First-principles data

Formula; Space group; System; Functional; Remark; Result
InGaAsP; R3m, #160; -; r²SCAN+rVV10; -; "mass per unit volume 5.03 g/cm3; E_hull (compound itself excluded from the hull) 88 meV per atom; cohesive energy per atom 3.42 eV atom⁻¹"
Na2Mg2C12O12·2H2O; P2_1/c, #14; -; r²SCAN; -; "Wulff shape elongation 1.4; Wulff shape flatness 1.572; fractional area of the dominant set of symmetry-equivalent faces on the Wulff polyhedron 36 %; average surface energy of the equilibrium crystal shape 0.39 J/m²; energy of formation of a 5 nm nanocrystal -1.194 eV atom⁻¹; sphericity Ψ of the equilibrium particle shape 0.84"
Hf3Co2Si3; Cmcm, #63; -; r²SCAN; -; formation energy from the elements -0.82 eV atom⁻¹
ScIr5; Cmmm, #65; -; r²SCAN; -; "shear modulus of elasticity 169 GPa; modulus of elasticity 424 GPa"
CuHgTe2; I-42d; (103) surface; r²SCAN; on (103), next to Cu and Te; r²SCAN co-adsorption energy of adjacent H2 fragments 0.39 eV
Mg31PtC48; Cm, #8; -; r²SCAN; -; net magnetic moment μ 0.00 μ_B/atom
HoMnO3; Pnma; -; r²SCAN+U; 4f moments left out; "maximum on-site magnetic moment 3.34 Bohr magnetons; volume magnetization μ0M 0.83 T; min(E_non-FM) − EFM 4 meV per magnetic atom"
Li2CuZn2; R-3m; (01-15) surface; r²SCAN; -; work function 3.91 eV
(100)-oriented Nb5Si4 surface; P4_12_12, #92; -; r²SCAN; -; surface energy γ 2.09 J/m²
CrSnO2; R-3m; temperature: 300; Boltzmann equation in r²SCAN; -; "mean relative spectral width of the phonon modes at 300 K from Boltzmann transport theory at the r²SCAN level 2.06 %; fractional contribution of intermode tunnelling to κph at T = 300 K from the phonon Boltzmann equation in r2SCAN 0.60 %"
YFe2Al; Pmma, #51; -; r²SCAN; -; incompressibility 90 GPa
Mg3BiSb; P3m1; -; QSGW; -; lowest direct quasiparticle bandgap at the QSGW level 1.34 eV
NaInSi2O6 clinopyroxene; -; -; HSE; -; theoretical electronic band gap 5.58 eV
TlTaO4; P2/c, #13; -; HSE; -; theoretical lowest direct bandgap 3.89 eV
Zn8In7AlP8S8; R3m; -; B3LYP; -; theoretical electronic band gap 1.93 eV
(10-1)-oriented K3Nd(PO4)2 surface; P2_1/m, #11; -; r²SCAN; -; surface energy γ 0.44 J/m²
Ca7ZnMo8O32; P1, #1; spin-restricted; r²SCANh; -; volume per atom 12.7 Å³ per atom
SrMg4Sn2; P4_2/mnm, #136; -; r²SCAN; -; "shear modulus of elasticity 24 GPa; modulus of elasticity 61 GPa"
Cu2CdSnTe2Se2; Fmm2, #42; neutral missing Cd atom (v_Cd), Cd-rich; r²SCAN+rVV10; -; ΔEf 1.56 eV
(10-10)-oriented TiCrAs2 surface; P-3m1, #164; -; r²SCAN; -; work function 5.03 eV
indium niobate; P2/c, #13; -; HSE; -; "theoretical lowest direct bandgap 5.02 eV; theoretical Eg^SOC 4.86 eV; mass per unit volume 6.26 g/cm3; E_hull (compound itself excluded from the hull) -42 meV per atom"
(10-2)-oriented MnFeSi2 surface; P2_1, #4; -; r²SCAN; -; surface energy γ 1.86 J/m²
AgUF6; P4_2/mcm, #132; -; r²SCAN+rVV10; the magnetic order is undecided; net magnetic moment μ 0.00 μ_B/atom
DyMg3; Fm-3m; -; r²SCAN; 4f moments left out; net magnetic moment μ 0.00 μ_B/atom